Calculated properties

Compound; Space group; System; Functional; Remark; Result
Cu3Sc3SiSe8; P-4; -; r2SCAN+SOC; -; volume 24.6 Å³/atom
Nb2TaMo; Cmm2; -; PBEsol+DMFT; -; "largest lasting moment of a d shell in the paramagnet 0.123 μB; largest instantaneous moment of a d shell 1.746 μB; mass enhancement of the quasiparticles 1.078"
SrZn2Al2; I4/mmm; on the lattice of LaZn2Al2; WC; -; density of states within about 0.2 eV of the Fermi level 0.351 states/eV per atom
Li7Zn; Fm-3m; -; PET-OMAD-S (machine-learned potential); -; formation energy -0.03 eV/atom
NbCoNiAl; F-43m; -; mBEEF; -; magnetic moment 0.42 μB/atom
BaCrF6; R-3m; at a pressure of 12 GPa; r2SCAN+rVV10; doubtful: the run may have ended in a false, metastable or unconverged electronic or spin state; density of states within about 0.2 eV of the Fermi level 0.598 states/eV per atom
Li2MgSnSe4; P2/m; -; PET-OMAD-S+D3(BJ) (machine-learned potential); -; lowest optical phonon at the zone centre (negative if imaginary) 53.29 cm⁻¹
CaAuZn3; I4mm; -; DFT (PBEsol); without LO-TO splitting; highest zone-center phonon 203 cm-1
Sn3SSe2Te3; P3m1; -; DFT (LDA); doubtful: it includes the strain energy of another functional's geometry; formation energy -0.14 eV/atom
Na2LaSbTe4; P2/m; -; DFT (r2SCAN); without LO-TO splitting; highest zone-center phonon 162 cm-1
Co9NiIr2; P-62m; -; DFT (PBEsol); -; volume 11.1 Å³/atom
GeSbSe3; R-3; [1-100] axis strained uniaxially by +0.5%; sX-LDA; -; computed band gap 0.36 eV